Computed values

| crystal | symmetry | method | orientationally averaged effective hole mass (harmonic average) [m_0] |
|---|---|---|---|
| AlGaInP3 | P3m1 | r²SCAN | 0.274 |